{"compound": "magnesia", "space_group": "Fm-3m", "system": "H interstitial (H(i)), charge 0, spin 1/2, about Td symmetry", "method": "HSE06", "remark": "this charge is never the stable one", "total hydrogen spin population [electrons]": 0.51, "total magnesium spin population [electrons]": 0.02, "total oxygen spin population [electrons]": 0.47}